Computed values

At the r²SCAN level, rhombohedral Ca3Ni7In2 (No. 166) shows a cell volume per atom of 16 Å^3/atom. According to r²SCAN, orthorhombic FeRhPt2 (No. 65) has a 3d orbital population per Fe atom (occupied states) of 6.4, an occupied Fe 3d band centre relative to EF of -3.73 eV, a 4d orbital population per Rh atom (occupied states) of 8.3, an occupied Rh 4d band centre relative to EF of -2.86 eV, a 5d orbital population per Pt atom (occupied states) of 8.9 and an occupied Pt 5d band centre relative to EF of -3.82 eV. According to r²SCAN, trigonal Sr3Al3NbSi2O14 (No. 150) has a first-order pressure coefficient of the electronic gap of 26.2 meV/GPa, a calculated volume deformation potential of the band gap aV of -2.77 eV, a calculated direct band gap deformation potential ∂Eg,dir/∂ln V of -2.73 eV and a bulk modulus (K) of 106 GPa. According to r²SCAN+U, triclinic CsPuHBr6 (No. 1) has a cell volume per atom of 39 Å^3/atom. According to r²SCAN, hexagonal TiPdZn (No. 194) has a magnitude of the Pd quadrupole coupling constant of 118 MHz, a maximum palladium nuclear quadrupole resonance (NQR) frequency of 35.5 MHz, an electric field gradient Vzz at Zn of 4.07 ×10²¹ V/m², an EFG asymmetry parameter η at the Zn site of 0.02, a magnitude of the Zn quadrupole coupling constant of 12.0 MHz and a maximum zinc nuclear quadrupole resonance (NQR) frequency of 3.60 MHz. According to r²SCAN, monoclinic Li2Mg5H12 (No. 12) has an electron density-of-states effective mass of 0.62 m_e, a Nc at room temperature of 1.2e+19 cm⁻³, an energy distance from the lowest conduction band to the next of 0.51 eV, a hole eff. mass of 1.1 m_e, an effective hole mass for density of states calculations of 3.2 m_e and a NV (300 K) of 1.4e+20 cm⁻³. At the r²SCAN+rVV10 level, monoclinic BaYAgSe3 (No. 11) shows an average QTAIM atomic volume of Ag of 19.6 Å3, an average QTAIM atomic volume of Ba of 27.2 Å3, an average QTAIM atomic volume of Y of 15.1 Å3 and an average QTAIM atomic volume of Se of 34.5 Å3. At the r²SCAN level, trigonal Zr6N (No. 162) shows an average Bader charge of Zr of 0.33 e and an average Bader charge of N of -1.96 e.